Within r2SCAN, W$_2$VB$_4$ (Immm) (remark: without LO-TO splitting) is found to have a highest phonon wavenumber at q = 0 (without LO–TO splitting) of 913 cm⁻¹.
CdAgZn (P-6m2) was studied in r2SCAN (remark: without LO-TO splitting), where its highest phonon wavenumber at q = 0 (without LO–TO splitting) equals 165 cm⁻¹.
YScAg4 (C2/m) (+1.5% biaxial strain in the (010) plane, other dimensions held) was studied in SevenNet-0 (machine-learned potential) (remark: without LO-TO splitting), where its highest phonon wavenumber at q = 0 (without LO–TO splitting) equals 193 cm⁻¹.
ordered Hg$_{0.5}$Zn$_{0.5}$S (I$\bar{4}$2d) (under 4.5 GPa pressure) was studied in GAM (remark: without LO-TO splitting), where its highest phonon wavenumber at q = 0 (without LO–TO splitting) equals 317 cm⁻¹.
Within PBEsol, SrScAu2Ga2 (P-3m1) (remark: without LO-TO splitting) is found to have a highest phonon wavenumber at q = 0 (without LO–TO splitting) of 220 cm⁻¹.
Within r2SCAN, Rb2TlInO4 (P2/m) (-2% biaxial strain in the (010) plane) (remark: without LO-TO splitting) is found to have a highest phonon wavenumber at q = 0 (without LO–TO splitting) of 478 cm⁻¹.
CsCdTlCl$_6$ (P312) (+1.5% (0001) biaxial strain, out-of-plane dimension fixed) was studied in r2SCAN (remark: without LO-TO splitting), where its highest phonon wavenumber at q = 0 (without LO–TO splitting) equals 242 cm⁻¹.
InGa3Te2Se2 (R3m) (-1% biaxial strain in the (0001) plane) was studied in PET-OMat-S+D3(BJ) (machine-learned potential) (remark: without LO-TO splitting), where its highest phonon wavenumber at q = 0 (without LO–TO splitting) equals 283 cm⁻¹.
NaO$_3$ (P2$_1$) was studied in r2SCAN (remark: doubtful: the differences between the cells may be largely numerical noise or rounding; without LO-TO splitting), where its highest phonon wavenumber at q = 0 (without LO–TO splitting) equals 1084 cm⁻¹.
Within PET-OMat-S (machine-learned potential), Cu$_2$HgZrSe$_2$Te$_2$ (Fmm2) (+2% (100) biaxial strain, out-of-plane dimension fixed) (remark: without LO-TO splitting) is found to have a highest phonon wavenumber at q = 0 (without LO–TO splitting) of 234 cm⁻¹.
Within r2SCAN, In$_2$Ga$_2$As$_3$Sb (P3m1) (under uniaxial strain of -1.6% in the [1$\bar{1}$00] direction) (remark: without LO-TO splitting) is found to have a highest phonon wavenumber at q = 0 (without LO–TO splitting) of 251 cm⁻¹.
NaScO$_2$ (I$\bar{4}$2d) was studied in PET-OMat-S (machine-learned potential) (remark: without LO-TO splitting), where its highest phonon wavenumber at q = 0 (without LO–TO splitting) equals 660 cm⁻¹.